Formula & Symmetry & System & Theory & Remark & Result \\
\hline
CoRu$_3$Pd$_4$Si$_4$ & I-42m & - & r2SCAN & doubtful: the result may have an error that comes from the set-up or the analysis & frequency of the highest optical mode at Γ in the computed cell 417.6 cm-1 \\
BaCa$_2$Ta$_2$O$_8$ & R3m & - & PBEsol & - & frequency of the highest optical mode at Γ in the computed cell 946.0 cm-1 \\
Ca2VO3 & Immm & +1.6% uniaxial strain along [010] & HSE06 & - & frequency of the highest optical mode at Γ in the computed cell 508.3 cm-1; largest on-site spin moment 2.410 Bohr magnetons; strain energy 2.318 meV/atom; uniaxial stress (+ tensile, − compressive) 3.659 GPa \\
caesium dichloroiodide (CsICl$_2$) & R-3m & - & PBEsol & - & frequency of the highest optical mode at Γ in the computed cell 264.4 cm-1 \\
boehmite (HAlO$_2$) & Cmc2$_1$ & - & r2SCAN+rVV10 & - & frequency of the highest optical mode at Γ in the computed cell 3302 cm-1 \\
SrCu$_2$O$_3$ & Cmmm & P = 15 GPa & SevenNet-l3i5 (machine-learned potential) & - & frequency of the highest optical mode at Γ in the computed cell 664.3 cm-1 \\
tungstic oxide (WO$_3$) & P4/nmm & -1.2% equibiaxial strain in (100) & rev-vdW-DF2 & - & frequency of the highest optical mode at Γ in the computed cell 1060 cm-1; strain energy 3.245 meV/atom; mean biaxial stress (tension positive) -3.190 GPa \\
selenium (Se) & C222$_1$ & - & r2SCAN+D3(BJ) & - & frequency of the highest optical mode at Γ in the computed cell 297.0 cm-1 \\
Al$_3$GaGeAs$_2$Se & Cm & - & r2SCAN & - & frequency of the highest optical mode at Γ in the computed cell 383.6 cm-1; enthalpy of mixing ΔH$_{mix}$ from the I-42m end members Ga$_4$GeAs$_2$Se and Al$_4$GeAs$_2$Se 0.295 meV/atom \\
BeHg3TeS3 & R3m & - & SOGGA & - & frequency of the highest optical mode at Γ in the computed cell 515.1 cm-1; enthalpy of mixing ΔH$_{mix}$ from the P-43m end members BeHg$_3$Te$_4$ and BeHg$_3$S$_4$ 20.81 meV/atom \\
La$_4$LuSc$_3$O$_{12}$ & P-1 & - & PET-OMAD-S+D3(BJ) (machine-learned potential) & - & frequency of the highest optical mode at Γ in the computed cell 625.5 cm-1; enthalpy of mixing ΔH$_{mix}$ from the Pnma end members LaLuO$_3$ and LaScO$_3$ 1.087 meV/atom \\
B1 scandium phosphide & - & - & r2SCAN & - & frequency of the highest optical mode at Γ in the computed cell 321.6 cm-1 \\